First-principles data

compound	system	functional	remark	¹⁷O quadrupole coupling C_Q (eQV_zz/h) [MHz]
InGaZnO4 (amorphous, quench rate = 270 K/ps)	O atom (bonded to 3 In and 1 Ga; 2.59 Å from the defect) at an O vacancy (charge 0; the missing O was bonded to 2 In, 1 Ga and 1 Zn; nearest metals Zn at 1.8 Å, In at 1.9 Å, In at 2.7 Å, Ga at 3.3 Å and Ga at 3.5 Å)	LAK on r2SCAN geometries	such values missed their lab check; a learned potential made the glass; includes a lasting rearrangement of the glass	2.58